{"formula": "Ta2C", "sg": "P-3m1", "case": "Sn migration by the vacancy mechanism, on Ta's site, paired with a vacancy of Ta", "xc": "r2SCAN meta-GGA", "Sn magnetic moment in the lowest-energy configuration [μB]": 0, "relaxation volume Ω_rel of the lowest-energy state [Å^3]": 2.0, "nearest tin-tantalum separation in the lowest-energy state [angstrom]": 2.76, "nearest tin-carbon separation in the lowest-energy state [angstrom]": 2.98}